α-cristobalite SiO2(101) with 4.9 single silanols per nm², surface O atom (bonded to Si, and to Si of the adsorbate; 0.1 Å above the adsorbate-free surface's top heavy atom) beside the adsorbed product of the step O-H* + Si2Cl6 → O-Si(SiCl3)Cl2* + HCl (SiCl3 = trichlorosilyl), coverage 0.61 per nm² by PBEsol ΔSCF on r2SCAN+rVV10 geometries (remark: its lab check passed, but had no case like this; the product may have lower forms) → O 1s binding energy (referenced to the vacuum level of the adsorbate-free surface, calibrated to one measured line) 538.21 eV, ΔBE(O 1s) vs. the substrate peak 0.26 eV